Calculations on an In atom (bonded to 5 O; 3.34 Å from the defect) at interstitial H (charge -1; as H on metal; nearest metals Ga at 1.6 Å, Zn at 2.4 Å, In at 2.7 Å, In at 3.3 Å and In at 3.3 Å) in a-In–Ga–Zn–O with cation ratio In:Ga:Zn = 2:1:1 with r2SCAN meta-GGA (remark: such values missed their lab check, which had only other elements; a learned potential made the glass; usually not the lowest form at this charge) yield a quadrupole coupling C_Q of ¹¹⁵In of 165 MHz and a field-gradient asymmetry η of 0.28.
With optB88-vdW//r²SCAN+rVV10, we obtain for (cyclopentadienyl)tris(dimethylamido)hafnium adsorbed on a full inhibitor layer of acetylacetone (enol) (bound by Hacac → C5H7O2* + ½ H2; 2.5 per nm²) on bare Ru(0001) (1.57 nm² cell) (remark: not checked against measurements) a molecular adsorption energy (negative if bound) of -1.21 eV.
Calculations on the dipolar dissociation (DD) channel e⁻ + POBr2 → Br⁻ + [POBr]⁺ + e⁻ (gas phase) with PBE0-D3(BJ)//ωB97X-D3(BJ) (remark: not checked against measurements) yield a thermochemical threshold energy at 0 K of 8.62 eV.
With r²SCAN-D4//ωB97X-D3(BJ), we obtain for gaseous BMeF2 (name: difluoro(methyl)borane) (remark: a structure keeps a stray imaginary mode) an adiabatic ionization energy of 11.46 eV.
Calculations on the dissociation step *CC(CF3)O → *CF3CO + *C on the (211) facet of Rh with optB88-vdW//rev-vdW-DF2 (remark: the same calculation in rev-vdW-DF2 missed its lab check) yield an activation barrier from the adsorbed reactant of 1.08 eV.
Calculations on a H–vacancy defect pair (H_i–Vac_Si) in zincblende Si0.5Ge0.5 (an ordered alloy, charge 0, Cs symmetry, atom: the defect's H, with 1 Ge as neighbours) with r2SCAN meta-GGA (remark: a nearby empty level may soften the modes too much) yield a single-atom (Einstein) wavenumber (stiffest axis, with all other atoms held) of 2036 cm-1, a single-atom (Einstein) wavenumber (middle axis, with all other atoms held) of 557 cm-1 and a single-atom (Einstein) wavenumber (softest axis, with all other atoms held) of 526 cm-1.
Calculations on an In atom (bonded to 6 O; 3.64 Å from the defect) at interstitial H (charge +1; as a hydroxyl; nearest metals Ga at 2.5 Å, In at 2.7 Å, Ga at 2.9 Å, Ga at 3.2 Å and In at 3.2 Å) in amorphous InGaO_x (In/Ga = 3/1) with HSE06 on r²SCAN geometries (remark: such values missed their lab check, which had only other elements; a learned potential made the glass) yield a quadrupole coupling C_Q of ¹¹⁵In of 129 MHz.
With HSE06 on r²SCAN geometries, we obtain for a Ga atom (bonded to 4 O at 1.83 to 1.91 Å) in a-InGaZnO4 obtained at a quenching rate of 3 K ps⁻¹ (defect-free, quenched sample 3) (remark: such values missed their lab check; a learned potential made the glass) a quadrupole coupling C_Q of ⁷¹Ga of -10.9 MHz.
Calculations on P21/c HfO2 with 12.5% of the cations replaced by Al, charge-balanced by O vacancies at 3.12% site concentration (clamped to the polar phase's (001) plane at -2% biaxial strain, in its own lowest orientation, one quasi-random Hf28Al4O62 cell) with DFT (PBEsol) (remark: not checked against measurements) yield a mean static permittivity (at fixed strain) of 17.6, a static permittivity normal to the film (at fixed strain, with its long axis along the film's normal and its twofold axis in the film's plane) of 14.9, a mean optical permittivity of 4.82, a lowest principal static permittivity (at fixed strain) of 14.7, a middle principal static permittivity (at fixed strain) of 18.0 and a highest principal static permittivity (at fixed strain) of 20.0.
Calculations on the first transition state in the aqueous cleavage of the Si-O bond of Si(CH(CH3)2)(OH)2-OSiH3 (a cluster model of a low-k film or a silane's monolayer) by F⁻ (3 further explicit waters, etchant at 1 mol/L, associative path; at this point: Si-F forms) with ωB97M-V/SMD//B3LYP-D4 yield a Si-O Wiberg bond order (bond to the leaving group) of 0.62, an intrinsic atomic orbital charge on the central Si of 1.79 e, an intrinsic atomic orbital charge on the leaving O of -1.03 e and a Si-F Wiberg bond order (forming bond) of 0.23.
With r²SCAN+rVV10, we obtain for the reaction N-H* + HfCl4 → N-HfCl3* + HCl at a full inhibitor layer of benzenethiol (bound by PhSH + NH2* → C6H5S* + NH3; 3.4 per nm²) on a-Si3N4 with 4.3 NH2/nm² and 4.3 NH/nm² (1.16 nm² cell) (remark: one patch of a glass that a learned potential made; the slab has a lower form) a reacting Hf-N distance at the transition state of 2.06 Å, a reacting N-H distance at the transition state (shorter of two) of 1.49 Å, a reacting N-H distance at the transition state (longer of two) of 3.51 Å, a reacting Hf-Cl distance at the transition state of 3.90 Å and a reacting H-Cl distance at the transition state of 1.43 Å.
Calculations on InRhLa (space group P-62m, #189) (r2SCAN structure) with r²SCAN + Boltzmann transport with a constant mean free path (remark: this method missed its lab check; a component's sign depends on the scattering that is assumed; the bands' parts of the mean Hall coefficient nearly cancel, so unequal scattering could change even its sign) yield an ordinary weak-field Hall coefficient at 295 K (negative if electron-like) (field along a) of -1.27 ×10⁻¹⁰ m³/C, an ordinary weak-field Hall coefficient at 295 K (negative if electron-like) (field along c) of 1.64 ×10⁻¹⁰ m³/C and an ordinary weak-field Hall coefficient at 295 K (negative if electron-like) (averaged over directions) of -0.298 ×10⁻¹⁰ m³/C.
With HSE06 hybrid DFT, we obtain for a Ti–C defect pair (Ti_Ga–C_O) in β-gallium oxide (in its lowest form at each charge) (remark: the pair may not be bound; its two charges lie on unlike sites or axes; not checked against measurements) a transition level above the valence band top at a hydrostatic volume change of -1.5% (+3/+1) of 1.964 eV, a transition level above the valence band top at a hydrostatic volume change of +1.5% (+3/+1) of 2.019 eV, a transition level above the valence band top at -2% biaxial strain in the (001) plane (+3/+1) of 2.181 eV, a transition level above the valence band top at +2% biaxial strain in the (001) plane (+3/+1) of 1.734 eV, a transition level above the valence band top at -1% strain under uniaxial stress along [100] (+3/+1) of 2.069 eV and a transition level above the valence band top at +1% strain under uniaxial stress along [100] (+3/+1) of 1.909 eV.
With ωB97M-V/SMD//B3LYP-D4, we obtain for the aqueous oxidation of the Ge-Si bond of Ge(SiH3)(OH)2-SiH3 (a cluster model of SiGe) by H2O2 (3 further explicit waters, etchant at 1 mol/L, multistep oxidation) (remark: this method missed its lab check; the change with temperature is unreliable; ωB97M-V's barriers for Ge and SiGe are far above those from measured etch rates) a Gibbs energy barrier at 80 °C (largest rise from the reactants or any minimum reached first) of 97.1 kJ/mol and a log10 of the Eyring rate per bond in s⁻¹ (80 °C, 1 mol/L of etchant) of -1.5.
With HSE06 hybrid DFT, we obtain for a silicon–oxygen divacancy (Vac_Si–Vac_O) in low quartz (silica) (charge +1, spin 1/2, about C1 symmetry, nucleus: O with 2 Si at 1.58 to 1.62 Å, 2.39 Å from the atom with the most spin) (remark: this charge is never the stable one) an isotropic ¹⁷O hyperfine coupling a of -7.05 MHz, an axial ¹⁷O hyperfine coupling b (A∥ = a + 2b) of -7.45 MHz, a quadrupole coupling eQVzz/h of ¹⁷O of -4.94 MHz, a field-gradient asymmetry η of 0.21, a net spin on the atom (in its Voronoi cell) of 0.038 electrons and a net s spin on the atom (in its PAW sphere) of 0.001 electrons.
With r²SCAN+rVV10, we obtain for polar orthorhombic (Pca21) ZrO2 with La on 6.25% of the cation sites, compensating vacancies on 1.56% of the O sites and uncompensated vacancies on 1.56% of the O sites (stress-free, one quasi-random Zr30La2O62 cell, uniform polarization reversal with oxygen crossing the cation planes, through Pbcm) (remark: not checked against measurements; an electronic state is unsure) a spontaneous polarization (half the charge switched along c) of 69.2 μC/cm².
Calculations on the band of the Hf-O stretch of OH bonded to two Hf (mixed with the skeletal bend at Hf bonded to two Cl and four O; one mode per cell) at the reacting site after the step O-HfCl3* + H2O → O-HfCl2(OH)* + HCl (earlier: HfCl4 binds at O-H and loses Cl as HCl) on hydroxylated (-111)-oriented monoclinic HfO2 surface with 2.3 × 10¹⁴ terminal and 2.3 × 10¹⁴ bridging OH per cm² (1.3 nm² cell) with r²SCAN+rVV10 (remark: such values missed their lab check in r2SCAN+rVV10; the product may have lower forms; less sure, as it couples to atoms that were held) yield a harmonic wavenumber of 438 cm-1 and a harmonic wavenumber with D in place of H of 423 cm-1.
With r²SCAN on HSE06 geometries, we obtain for P replacing O (P_O) in α-alumina (space group R-3c, #167) (charge 0, spin 1/2, about C2 symmetry, nucleus: Al with 5 O at 1.79 to 2.14 Å and 1 P at 2.24 Å, 2.24 Å from the atom with the most spin, mean of 2 alike) (remark: the isotropic part lacks core polarization) an isotropic ²⁷Al hyperfine coupling a of 54.9 MHz and an axial ²⁷Al hyperfine coupling b (A∥ = a + 2b) of 6.14 MHz.
With HISS + transition-state theory with r²SCAN prefactors, we obtain for H_i in a-In-Zn-O (In:Zn = 1:5) (150-atom sample no. 1) (remark: a learned potential made the glass; the activation energy is too high, to judge by measurements) an activation energy of the defect's diffusivity (charge +1, 100 to 400 °C) of 1.41 eV and a log10 of the diffusivity's Arrhenius prefactor in cm²/s (charge +1, 100 to 400 °C) of -0.8.
Calculations on the gas-phase ion-pair formation e⁻ + Ni(dmap)2 → Ni(dmap)⁻ + dmap⁺ (rearranged) + e⁻ (dmap: 1-dimethylamino-2-propoxo) with ωB97M-V//ωB97X-D3(BJ) (remark: not checked against measurements; a ground state's spin is unsure) yield a thermochemical threshold energy at 0 K of 9.02 eV.
Calculations on the gas-phase reaction YI2 → YI + I with ωB97M(2)//PBE0-D3(BJ) (remark: not checked against measurements) yield a bond dissociation enthalpy at 298 K of 347.9 kJ/mol.
With RPBE//rev-vdW-DF2, we obtain for SiBr3CH3* → SiBr3* + CH3* on the Si-terminated C49-TiSi2(021) surface (a < c < b) an energy of the transition state relative to the gas-phase reactant of 2.03 eV.
Calculations on the reaction SiMe3(NMe2) → C5H14NSi* + H* (by C-H scission; SiMe3(NMe2) = (dimethylamino)trimethylsilane) on clean NiSi(010) (Pnma setting, b the shortest axis) (1.13 nm² cell) with r²SCAN+rVV10 (remark: the slab has a lower form) yield a C-H distance at the transition state (a bond that the reaction breaks) of 1.59 Å, a lower bound on the transition state's imaginary frequency of 933 cm-1 and a zero-point correction to the transition-state energy (relative to the separated reactants) of -0.09 eV.
With r2SCAN meta-GGA, we obtain for a C dangling bond (backed by three Si) near the interface of SiO2 on 4H-SiC(11-20) (0.9 Å into the 4H-SiC from interface 2) (remark: one site in one model; shallow levels aren't counted) a stable charge with the Fermi level at the VBM of 4H-SiC of 0.00 e and a stable charge with the Fermi level at the CBM of 4H-SiC of -1 e.
Calculations on the gas-phase reaction HfI4 + SiCl(OSiH3)3 → HfClI3 + SiI(OSiH3)3 (second reactant: a molecular model of a chloride; surface modeled: silica) with ωB97X-D3(BJ) yield a Hf-I distance (reacting bond in the first reactant) of 2.64 Å, a Hf-I Mayer bond order (reacting bond in the first reactant) of 1.26, a Hirshfeld charge on the Hf in the first reactant of 0.39 e, a Si-Cl distance (reacting bond in the second reactant) of 2.06 Å, a Si-Cl Mayer bond order (reacting bond in the second reactant) of 1.12 and a Hirshfeld charge on the Si at the reaction site in the second reactant of 0.57 e.
Calculations on the aqueous oxidation of the Si-H bond of Si(OSiH3)2(SiH3)-H (a cluster model of silicon's native oxide) by HO2⁻ (3 further explicit waters, etchant at 1 mol/L, multistep oxidation) with LC-ωPBE-D3(BJ)/SMD//B3LYP-D4 (remark: this method missed its lab check) yield a Gibbs energy of the reactant complex relative to the separated reactants (25 °C) of 26.9 kJ/mol, a Gibbs energy of the intermediate relative to the separated reactants (adduct, 25 °C) of 1.0 kJ/mol, a Gibbs energy of the second transition state relative to the separated reactants (H-O forms, Si-H breaks, O-O breaks and H transfer, 25 °C) of 73.0 kJ/mol and a Gibbs energy of the product complex relative to the separated reactants (25 °C) of -467.7 kJ/mol.
Calculations on gaseous GaCl3(SMe2) (name: trichloro(dimethyl sulfide)gallium) with ωB97X-D3(BJ) yield a shortest Ga-Cl distance (center to ligand) of 2.149 Å, a longest Ga-Cl distance (center to ligand) of 2.162 Å, a Ga-S distance of 2.387 Å, a smallest Cl-Ga-Cl angle of 115 degrees, a largest Cl-Ga-Cl angle of 119 degrees and a smallest Cl-Ga-S angle of 101 degrees.
With DFT (PBEsol), we obtain for perovskite SrTiO3 with 1 Zr for Ti in 4 formula units ((111) film clamped to the lattice of SrRuO3, space group P1) (remark: not checked against measurements; for one orientation of the dopants) a lowest zone-center optical phonon (20-atom cell, no LO-TO splitting) of 46 cm-1 and a highest zone-center optical phonon (20-atom cell, no LO-TO splitting) of 830 cm-1.
Calculations on the aqueous half-reaction [Pt(OH)4(H2O)2] + 2 H⁺ + 2 e⁻ ⇌ [Pt(OH)2(H2O)2] + 2 H2O with ωB97M-V/C-PCM//B3LYP-D4 with no outer waters (remark: the same calculation in ωB97M-V/SMD missed its lab check) yield a standard reduction potential vs SHE of 1.06 V.
Calculations on the gas-phase dissociative ionization e⁻ + Pd(OH) → Pd + OH⁺ + 2 e⁻ with CCSD(T)//ωB97X-D3(BJ) (remark: not checked against measurements) yield a thermochemical threshold energy at 0 K of 15.26 eV.
With DD-PBE0 on HSE06 geometries, we obtain for an O–Si defect pair (O_i–Si_In) in bixbyite indium oxide (charge +2, spin 1/2, on the In site with 6 O at a mean 2.19 Å, about C1 symmetry, nucleus: In with 6 O at 2.10 to 2.31 Å, 3.22 Å from the atom with the most spin) (remark: the isotropic part lacks core polarization) an isotropic ¹¹⁵In hyperfine coupling a of -28.5 MHz and an axial ¹¹⁵In hyperfine coupling b (A∥ = a + 2b) of 2.19 MHz.
With ωB97M(2)//PBE0-D3(BJ), we obtain for the gas-phase reaction [ZnBr2]2 → 2 ZnBr2 (remark: not checked against measurements) a dissociation enthalpy at 298 K of 81.9 kJ/mol.